Simulation summary

When P_Ru substitutional defect at the coincidence-site interface of RuAl(110) and TiN(111) with N termination of TiN (lowest-energy site, one solute atom per 1.64 nm², 13:21 surface unit cell match, twist angle 11.3°, TiN strain 1.7% and -1.2%) is calculated with r2SCAN (remark: an idealized interface, with no sites tried inside the TiN), the d_min(P-N) at the P solute is 1.73 angstrom, the atoms-in-molecules (AIM) charge of the P solute atom is -0.18 e and the Voronoi atomic volume of segregated P is 12.2 Å³.